Calculated properties

* Sc11Ni4Al9 (space group Cmmm): r²SCAN bulk modulus B 92 GPa
* CaZn7O8 (space group P3m1): Boltzmann equation in the hybrid HSE06 anisotropy factor κ_lat(max)/κ_lat(min) at T = 300 K from the BTE with the HSE06 hybrid functional 1.06, smallest eigenvalue of κ_lat (HSE06, phonon BTE, T = 300 K) 15.97 W/mK, HSE06-BTE average phonon linewidth normalized by frequency at 300 K 1.30 %, directionally averaged HSE06 κL at 300 K 16.3 W/mK